{"formula": "Si(nPr)(OMe)3 adsorbed on amorphous HfO2 with 6.7 OH per nm²", "case": "molecularly adsorbed at 0.42 per nm²", "xc": "r2SCAN+rVV10", "remark": "one small patch, and a learned potential made the glass", "shortest O_ads–Hf_surf bond distance [Å]": 2.39, "largest change in Si-O bond length on adsorption [Å]": 0.039, "largest change in C-O bond length on adsorption [Å]": 0.019}